At the PBEsol level, monoclinic Ag2ZnSiSSe3 (#8) ((100) in-plane biaxial strain of -2.4%) shows a lowest ω_opt(Γ) (< 0 if imaginary) of 33.04 cm-1. According to r2SCAN, orthorhombic SiGe2 (#44) has a lowest ω_opt(Γ) (< 0 if imaginary) of 94.77 cm-1. According to r2SCAN, orthorhombic AuBiOS (#67) has a lowest ω_opt(Γ) (< 0 if imaginary) of -25.96 cm-1. At the PET-OMat-S (machine-learned potential) level, tetragonal CaAgZnSi2 (#119) ((001) in-plane biaxial strain of +1.5%) shows a lowest ω_opt(Γ) (< 0 if imaginary) of 74.31 cm-1.